| Crystal | Symmetry | Method | Remark | B0 [GPa] |
|---|---|---|---|---|
| YPd2Mg3 | P6/mmm | PBEsol | - | 76 |
| Al4FeSc2Si2 | I4/mmm | HSE06 | - | 107 |
| TeAsI | P3m1 | HSE06+D3 | - | 21 |
| TiAu3 | Pm-3m | BLYP | doubtful | 106 |
| C15 Co2Ta | - | PBEsol | - | 271 |
| PuPt2 | Fd-3m | LDA | - | 203 |
| Ba2RbCsP2 | P-4m2 | AM05 | - | 22 |
| PtCa2O4 | Cmmm | r2SCAN | - | 107 |
| Bi2AlSr | P4/mmm | HSE06 | - | 42 |
| CaCd2AsSb | P3m1 | optPBE-vdW | - | 43 |
| CuAgPtNiAl4 | Pmmm | PBEsol | - | 156 |
| V3MoC4 | P4/mmm | HSEsol | - | 369 |